DFT results

Calculations on ZnPdY2O6 in R-3 with HSE yield an enthalpy of formation of -2.26 eV/atom.
Calculations on Co2Ti5 in C2/c with HSE12s (remark: doubtful: the average over energy may be far from the value at the Fermi level itself, and can even change the other way) yield an average DOS within approximately ±0.4 eV of the Fermi level of 0.471 states/eV per atom.
With r²SCAN, we obtain for AlGaIn5Sb7 in R3m (keeping the In5GaAlAs7 lattice) a calculated band gap of 0.00 eV.
With OFR2, we obtain for Al7Ti in Fm-3m ((001) in-plane biaxial strain of +2%, no out-of-plane cell relaxation) an average DOS within approximately ±0.2 eV of the Fermi level of 0.654 states/eV per atom, a strain energy of 7.960 meV/atom and a mean in-plane normal stress in the tension-positive convention of 4.199 GPa.
Calculations on Sn4Ca2Ba in Immm with HSE yield an enthalpy of formation of -0.62 eV/atom.
Calculations on orthorhombic CuSrO2 (under uniaxial strain of -2% in the [010] direction) with PBEsol+DMFT yield a largest long-lived d-shell local moment in the paramagnetic state of 0.924 Bohr magnetons and a largest equal-time local magnetic moment of any d shell of 0.971 Bohr magnetons.
Calculations on Co9B2Ge4 in I-42m (+3% uniaxial strain along [001]) with r²SCAN yield a net magnetization of 0.48 μB/atom.
With PBE0, we obtain for CsSe3 in P-1 (+2.4% strain along the [001] axis, no transverse cell relaxation) a calculated min. direct gap of 2.562 eV.